First-principles data

Q: What does rSCAN give for half-Heusler GeHfPt (F-43m) (+2.4% uniaxial strain along [001])?
A: The strain energy is 4.246 meV/atom and the stress along the uniaxial loading direction (positive for tension) is 2.956 GPa.